DFT results

an O vacancy with added 2 H near the interface of amorphous HfO2 on amorphous SiO2, 2.0 Å into the amorphous HfO2 from interface 1 by HISS (remark: one site in one model; the same calculation in HSE06 missed its lab check) => (+2/0) charge transition level above the a-HfO2 VBM 4.29 eV